PET-OMat-S (machine-learned potential) predicts that Hg<sub>2</sub>Pb<sub>2</sub>Se<sub>3</sub>Te in P3m1, trigonal has a G<sub>VRH</sub> of 13.39 GPa, a VRH-averaged elastic modulus E of 35.70 GPa, a Poisson's ratio (Hill) of 0.333, a v<sub>L</sub> (polycrystal) of 2.662 km/s, a polycrystalline transverse sound velocity of 1.331 km/s and an elastic-constant Debye temperature T<sub>D</sub> of 139.4 K.
GFN1-xTB (tight binding) gives In3P2As in Immm a G<sub>VRH</sub> of 44.61 GPa, a VRH-averaged elastic modulus E of 116.1 GPa, a Poisson's ratio (Hill) of 0.301, a v<sub>L</sub> (polycrystal) of 4.817 km/s, a polycrystalline transverse sound velocity of 2.570 km/s and an elastic-constant Debye temperature T<sub>D</sub> of 316.4 K.
MACE-MPA-0 (machine-learned potential) predicts that Y6CSb2S3 in C2/m has a G<sub>VRH</sub> of 32.15 GPa, a VRH-averaged elastic modulus E of 81.68 GPa, a Poisson's ratio (Hill) of 0.270, a v<sub>L</sub> (polycrystal) of 4.498 km/s, a polycrystalline transverse sound velocity of 2.523 km/s and an elastic-constant Debye temperature T<sub>D</sub> of 288.8 K.
EAM (force field) gives Ti3Co2Au3 in P-62m a G<sub>VRH</sub> of 34.43 GPa, a VRH-averaged elastic modulus E of 94.86 GPa, an elastic stiffness c11 of 168.8 GPa, an elastic stiffness c12 of 112.4 GPa, an elastic stiffness c13 of 108.3 GPa and an elastic stiffness c33 of 167.6 GPa.
rev-vdW-DF2 predicts that CO<sub>2</sub>-I has a G<sub>VRH</sub> of 4.67 GPa, a VRH-averaged elastic modulus E of 12.09 GPa, an elastic stiffness c11 of 14.26 GPa, an elastic stiffness c12 of 7.55 GPa and an elastic stiffness c44 of 5.83 GPa. Experimentally, it has a Young's modulus of 13.12 GPa (solid, 80 K).
PET-OMat-S (machine-learned potential) gives B<sub>2</sub>Fe<sub>5</sub>Ti in Immm, orthorhombic a G<sub>VRH</sub> of 75.13 GPa, a VRH-averaged elastic modulus E of 198.1 GPa, a Poisson's ratio (Hill) of 0.318, a v<sub>L</sub> (polycrystal) of 6.400 km/s, a polycrystalline transverse sound velocity of 3.306 km/s and an elastic-constant Debye temperature T<sub>D</sub> of 502.8 K.
SevenNet-0 (machine-learned potential) gives Co<sub>6</sub>TaW in I4mm, tetragonal a G<sub>VRH</sub> of 67.15 GPa, a VRH-averaged elastic modulus E of 185.6 GPa, an elastic stiffness c11 of 313.4 GPa, an elastic stiffness c12 of 243.3 GPa, an elastic stiffness c13 of 230.9 GPa and an elastic stiffness c33 of 314.6 GPa.
PET-OMat-S (machine-learned potential) gives CN<sub>2</sub>TaW<sub>2</sub> in P3m1, trigonal a G<sub>VRH</sub> of 194.2 GPa, a VRH-averaged elastic modulus E of 491.9 GPa, an elastic stiffness c11 of 629.7 GPa, an elastic stiffness c12 of 208.0 GPa, an elastic stiffness c13 of 196.4 GPa and an elastic stiffness c33 of 698.2 GPa.
DFT (PBEsol) predicts that Sr2ScTaO6 in P4/mmm has a G<sub>VRH</sub> of 93.71 GPa, a VRH-averaged elastic modulus E of 236.6 GPa, an elastic stiffness c11 of 362.3 GPa, an elastic stiffness c12 of 80.40 GPa and an elastic stiffness c13 of 75.35 GPa.
PET-OMat-S (machine-learned potential) gives C<sub>2</sub>Sc in C2/c, monoclinic a G<sub>VRH</sub> of 46.04 GPa, a VRH-averaged elastic modulus E of 119.3 GPa, a Poisson's ratio (Hill) of 0.296, a v<sub>L</sub> (polycrystal) of 6.981 km/s, a polycrystalline transverse sound velocity of 3.760 km/s and an elastic-constant Debye temperature T<sub>D</sub> of 550.1 K.
PET-MAD-S 1.6 (machine-learned potential) predicts that GeInMg<sub>2</sub>Sr in I4mm, tetragonal has a G<sub>VRH</sub> of 28.85 GPa, a VRH-averaged elastic modulus E of 70.23 GPa, an elastic stiffness c11 of 69.21 GPa, an elastic stiffness c12 of 23.91 GPa, an elastic stiffness c13 of 25.90 GPa and an elastic stiffness c33 of 84.06 GPa.
PET-OMAD-S (machine-learned potential) gives BaCa<sub>2</sub>CdInZn<sub>2</sub> in R3m, rhombohedral a G<sub>VRH</sub> of 16.61 GPa, a VRH-averaged elastic modulus E of 42.18 GPa, an elastic stiffness c11 of 66.61 GPa, an elastic stiffness c12 of 23.24 GPa, an elastic stiffness c13 of 19.76 GPa and an elastic stiffness c33 of 33.23 GPa.